Simulation summary

Task: estimate the HSE06@PBE result for rhombohedral HfAl2CaO6 [R32].
Answer: computed direct band gap 5.823 eV

Task: estimate the AM05 result for wurtzite AlP [P63mc].
Answer: computed direct band gap 2.330 eV
As measured, AlP (F-43m) has a smallest direct gap of 3.62 eV.